{"compound": "AgBa2Si", "space_group": "R3m, rhombohedral", "method": "DFT-PBEsol", "remark": "doubtful", "electrical resistivity at 300 K [μΩ cm]": 53}
{"compound": "NiSr2P", "space_group": "Amm2, orthorhombic", "system": "fixed Ca2NiP cell", "method": "DFT-PBEsol", "electrical resistivity at 300 K [μΩ cm]": 63}
{"compound": "RuCoNiAl3", "space_group": "P4mm", "system": "+1% biaxial strain in the (001) plane", "method": "DFT-PBEsol", "electrical resistivity at 300 K [μΩ cm]": 10}
{"compound": "IrTi2Si2", "space_group": "P4/mbm, tetragonal", "method": "DFT (r2SCAN)", "remark": "doubtful", "electrical resistivity at 300 K [μΩ cm]": 91}
{"compound": "Cu3ZnMg4", "space_group": "P4/mmm, tetragonal", "method": "DFT (r2SCAN)", "electrical resistivity at 300 K [μΩ cm]": 5}
{"compound": "Nb2VC2", "space_group": "R-3m, rhombohedral", "method": "DFT (r2SCAN)", "electrical resistivity at 300 K [μΩ cm]": 18}
{"compound": "Mo2CSi", "space_group": "Pmn21", "method": "DFT-PBEsol", "electrical resistivity at 300 K [μΩ cm]": 65}
{"compound": "AuMgSr2", "space_group": "Amm2, orthorhombic", "method": "DFT (r2SCAN)", "electrical resistivity at 300 K [μΩ cm]": 29}
{"compound": "AuCdSr2", "space_group": "Amm2, orthorhombic", "method": "DFT-PBEsol", "electrical resistivity at 300 K [μΩ cm]": 22}
{"compound": "Ru2MoTi3", "space_group": "Cmmm, orthorhombic", "method": "DFT (r2SCAN)", "electrical resistivity at 300 K [μΩ cm]": 16}
{"compound": "WTa5", "space_group": "P4/mmm, tetragonal", "method": "DFT-PBEsol", "electrical resistivity at 300 K [μΩ cm]": 12}
{"compound": "Ga2NiRuCa", "space_group": "I-4m2, tetragonal", "method": "DFT-PBEsol", "electrical resistivity at 300 K [μΩ cm]": 50}
{"compound": "Ag3Ca2", "space_group": "Immm, orthorhombic", "system": "fixed Ca2Pd3 cell", "method": "DFT (r2SCAN)", "electrical resistivity at 300 K [μΩ cm]": 16}
{"compound": "Pt2AgZn", "space_group": "P4/mmm", "method": "DFT-PBEsol", "electrical resistivity at 300 K [μΩ cm]": 3}
{"compound": "TiTaNb2", "space_group": "Pmmm", "method": "DFT-PBEsol", "electrical resistivity at 300 K [μΩ cm]": 33}
{"compound": "CaBa3", "space_group": "Fm-3m, cubic", "method": "DFT (r2SCAN)", "remark": "doubtful", "electrical resistivity at 300 K [μΩ cm]": 112}